We ran r2SCAN on an O atom (bonded to 2 In, 1 Ga and 1 Zn; to 1 In, 1 Ga and 1 Zn without the defect; 3.67 Å from the defect) at interstitial H (charge -1; as a hydroxyl; nearest metals Ga at 2.4 Å, In at 2.8 Å, In at 2.9 Å, In at 3.1 Å and Ga at 3.1 Å) in amorphous In-Ga-Zn oxide (In:Ga:Zn = 3:2:1) (remark: such values missed their lab check; a learned potential made the glass; metals trap two of the electrons, and in HSE06 such forms are almost never as stable as charge +1; includes a lasting rearrangement of the glass) and found that its ¹⁷O C_Q is 2.46 MHz and its EFG asymmetry parameter η is 0.46.
When a free-standing (101) film of 6 cation layers cut from polar orthorhombic (Pca21) ZrO2 (polar axis c, 1×2 cell, with 1 × (O²⁻ added on the positive face and O²⁻ taken off on the negative face) per 74 Å² cell) is calculated with r2SCAN+rVV10 (remark: not checked against measurements; the k-mesh can miss a band edge), the bulk-referenced electron affinity (positive polarization face) is 2.47 eV and the electron affinity from the bulk CBM at the negative polar surface is 2.19 eV.